Simulation summary

Compound; Space group; System; Functional; Remark; Result
Co10AlB3; Fm-3m; -; r2SCAN; -; "shear modulus μ 83 GPa; Young's modulus 222 GPa"
Fe-Ga compound FeGa3; P42/mnm; -; r2SCAN+rVV10; -; "shear modulus μ 77 GPa; Young's modulus 191 GPa"
NiMo17N36 (nickel molybdenum nitride); R3m; -; r2SCANh; the magnetic order is undecided; "maximum atomic magnetic moment μ_max 1.59 μ_B; μ_0M_s 0.09 T"
K2CdSnO4 (potassium cadmium tin oxide); C2; -; r2SCAN+rVV10; -; volume 17 Å^3/atom
LiTi2Ir3; P-3m1; (10-14) surface; r2SCAN; -; surface formation energy 2.7 J/m²
K3Ta3O6(BO3)2; P-62m; -; r2SCAN; -; "shear modulus μ 65 GPa; Young's modulus 172 GPa"
SrCa2CdO4 (strontium calcium cadmium oxide); Cmmm; -; r2SCAN; -; net spin moment 0.0 μB/atom
La-Al-Sn compound La2Al2Sn; P4/mbm; -; r2SCAN; -; incompressibility 56 GPa